DFT results

At the DFT (PBEsol) level, Cr5 Fe3 Mn3 Si5 (R3m, rhombohedral) (remark: doubtful) shows a net magnetic moment μ of 0.0 μB/atom.

At the HSE12s level, the (110) surface of CoPtCuAl5 (P4mm) (10.0 Å film) shows a net magnetic moment μ of 0.2 μB/atom.

According to r2SCAN+D3(BJ), Br2 I1 Ti1 (Ama2, orthorhombic) has a net magnetic moment μ of 0.0 μB/atom.

At the r2SCAN meta-GGA level, the (11-20) Co1 Cu4 Pt1 surface (P-3m1, trigonal) (d_slab = 7.8 Å) shows a net magnetic moment μ of 0.3 μB/atom.